First-principles data

rhombohedral CNH6F [R3m, No. 160]
functional: AFQMC
cohesion energy: 3.669 eV per atom

tetragonal Cs2SrH4 [I4/mmm, No. 139]
functional: AFQMC
cohesion energy: 2.212 eV per atom

tetragonal Zn2GeO4 [I-42m, No. 121]
functional: AFQMC
cohesion energy: 4.304 eV per atom

InS [R3m]
functional: AFQMC
cohesion energy: 3.503 eV per atom

RbK2H2F [I4/mmm]
functional: AFQMC
cohesion energy: 2.494 eV per atom

cubic CsRbNaAlH6 [F-43m, No. 216]
functional: AFQMC
cohesion energy: 2.388 eV per atom

monoclinic CaCdH2O2F2 [Pm, No. 6]
functional: AFQMC
cohesion energy: 4.111 eV per atom

rhombohedral SnPS3 [R-3, No. 148]
functional: AFQMC
cohesion energy: 3.592 eV per atom

rock-salt AlN
functional: AFQMC
cohesion energy: 5.658 eV per atom
measured: AlN (hexagonal, P63mc): cohesive energy = 5.8 eV per atom (atomization energy from thermochemical data at 298 K)

monoclinic NaTlS3 [Cm, No. 8]
functional: AFQMC
cohesion energy: 3.013 eV per atom

tetragonal LiAgB2Se4 [I-4, No. 82]
functional: AFQMC
cohesion energy: 3.804 eV per atom

monoclinic SnSeS [P2/m, No. 10]
functional: AFQMC
cohesion energy: 3.471 eV per atom

monoclinic CsRbHOF [Cm, No. 8]
functional: AFQMC
cohesion energy: 3.463 eV per atom

KHCl2 [R-3m]
functional: AFQMC
cohesion energy: 2.865 eV per atom

tetragonal SrCaS6 [P-4, No. 81]
functional: AFQMC
cohesion energy: 3.879 eV per atom

trigonal BaBeAsH [P3m1, No. 156]
functional: AFQMC
cohesion energy: 3.507 eV per atom

orthorhombic BeCdSeTe [Pmm2, No. 25]
functional: AFQMC
cohesion energy: 3.005 eV per atom

rhombohedral CaPbF6 [R-3, No. 148]
functional: AFQMC
cohesion energy: 4.187 eV per atom

tetragonal LiBaOH [P4/nmm, No. 129]
functional: AFQMC
cohesion energy: 3.829 eV per atom

KH [P63/mmc]
functional: AFQMC
cohesion energy: 1.841 eV per atom
measured: KH (Fm-3m): cohesive energy = 1.89 eV per atom

rhombohedral SrCa2TeO6 [R-3, No. 148]
functional: AFQMC
cohesion energy: 4.960 eV per atom

zinc-blende ZnTe
functional: AFQMC
cohesion energy: 2.461 eV per atom
measured: cohesive energy = 2.4 eV per atom

trigonal Ca2NH [P-3m1, No. 164]
functional: AFQMC
cohesion energy: 3.455 eV per atom

tetragonal SrPbSe2 [P4/mmm, No. 123]
functional: AFQMC
cohesion energy: 4.055 eV per atom

orthorhombic Al3B2As5 [Imm2, No. 44]
functional: AFQMC
cohesion energy: 4.035 eV per atom

tetragonal AgBGeO4 [I-4, No. 82]
functional: AFQMC
cohesion energy: 5.118 eV per atom

AgAl2S3I [Cm]
functional: AFQMC
cohesion energy: 3.919 eV per atom

rhombohedral NaKH2 [R3m, No. 160]
functional: AFQMC
cohesion energy: 1.873 eV per atom

orthorhombic NaHF2 [Pnnm, No. 58]
functional: AFQMC
cohesion energy: 3.683 eV per atom

hexagonal BaMgBO3F [P-6, No. 174]
functional: AFQMC
cohesion energy: 5.901 eV per atom

tetragonal ZnGaAlO4 [I-4, No. 82]
functional: AFQMC
cohesion energy: 5.057 eV per atom

tetragonal RbKMgGeO4 [I-4, No. 82]
functional: AFQMC
cohesion energy: 4.516 eV per atom